Within r2SCAN, Re_V in A15 V3Ge (1 out of 24) is found to have a substitution energy of -0.37 eV.
MnNi3Te2Se2 in Cmm2 was studied in r2SCAN, where its energy of formation equals -0.24 eV/atom.